Computed values

According to DFT (r2SCAN), N9 Ti12 Zn8 (#2) has a mass per unit volume of 5.96 g cm⁻³, a decomposition energy (negative if stable) of 15 meV per atom, an atomization energy per atom of 5.12 eV per atom and a DOS at the Fermi level of 0.39 per eV per atom.
According to r2SCAN+rVV10, Ag5 Te4 Y1 (#2) has a mass per unit volume of 7.22 g cm⁻³ and an atomization energy per atom of 3.46 eV per atom.
At the DFT (r2SCAN) level, Al1 K1 O4 Te1 (#36) shows a mass per unit volume of 3.77 g cm⁻³, a decomposition energy (negative if stable) of 16 meV per atom and an atomization energy per atom of 4.70 eV per atom.
At the r2SCAN+rVV10 level, Li11 Rb1 S16 Sb3 Ta1 (#4) shows a mass per unit volume of 2.76 g cm⁻³, a decomposition energy (negative if stable) of 32 meV per atom and an atomization energy per atom of 3.71 eV per atom.
According to SCAN, K4Ta2Se9 (Pc) has a mass per unit volume of 4.00 g cm⁻³.
According to DFT (r2SCAN), Os10 Sc5 Ta3 Zr2 (#139) has a mass per unit volume of 14.43 g cm⁻³, a decomposition energy (negative if stable) of -2 meV per atom, an atomization energy per atom of 7.43 eV per atom and a DOS at the Fermi level of 0.23 per eV per atom.
At the DFT (r2SCAN) level, C3 Hf2 Mo1 (#194) shows a mass per unit volume of 11.67 g cm⁻³, an atomization energy per atom of 7.65 eV per atom and a DOS at the Fermi level of 0.018 per eV per atom.
According to DFT (r2SCAN), Pa4Re7Ge6 (Im-3m) has a mass per unit volume of 14.84 g cm⁻³, a decomposition energy (negative if stable) of -84 meV per atom, an atomization energy per atom of 6.41 eV per atom and a DOS at the Fermi level of 0.64 per eV per atom.
At the DFT (r2SCAN) level, As2 Mg1 O5 (#14) shows a mass per unit volume of 3.68 g cm⁻³, a decomposition energy (negative if stable) of 11 meV per atom and an atomization energy per atom of 4.50 eV per atom.
At the DFT (r2SCAN) level, Pd1 Ti1 (#62) shows a mass per unit volume of 8.22 g cm⁻³, a decomposition energy (negative if stable) of 33 meV per atom, an atomization energy per atom of 4.91 eV per atom and a DOS at the Fermi level of 0.70 per eV per atom.
At the DFT (r2SCAN) level, Ta9Au2 (P4/nmm) shows a mass per unit volume of 17.15 g cm⁻³, a decomposition energy (negative if stable) of 33 meV per atom, an atomization energy per atom of 7.13 eV per atom and a DOS at the Fermi level of 0.83 per eV per atom.
At the DFT (r2SCAN) level, Ga6 Mo1 Ti1 (#141) shows a mass per unit volume of 7.74 g cm⁻³, a decomposition energy (negative if stable) of 19 meV per atom, an atomization energy per atom of 3.69 eV per atom and a DOS at the Fermi level of 0.25 per eV per atom.
According to DFT (r2SCAN), ScTi3Ni12 (Im-3m) has a mass per unit volume of 7.98 g cm⁻³, a decomposition energy (negative if stable) of 6 meV per atom, an atomization energy per atom of 5.06 eV per atom and a DOS at the Fermi level of 0.28 per eV per atom.
At the DFT (r2SCAN) level, D019 Co3Pt shows a mass per unit volume of 12.88 g cm⁻³, a decomposition energy (negative if stable) of -49 meV per atom, an atomization energy per atom of 5.08 eV per atom and a DOS at the Fermi level of 0.49 per eV per atom.
At the DFT (r2SCAN) level, LiAlSi2As4 (Pna21) shows a mass per unit volume of 3.72 g cm⁻³ and an atomization energy per atom of 3.61 eV per atom.
At the DFT (r2SCAN) level, Ba11 Ir4 O24 (#88) shows a mass per unit volume of 7.02 g cm⁻³, a decomposition energy (negative if stable) of -21 meV per atom and an atomization energy per atom of 5.23 eV per atom.